crystal & space group & system & theory & remark & barrier for electrons from GaAs by G0W0 at the most stable face [eV] \\
\hline
LiTl$_3$O$_2$ & #12 & (1 0 0) surface & band alignment in G0W0 (on r2SCAN's bands) & about 0.5 eV less on a face of like energy & 0.24 \\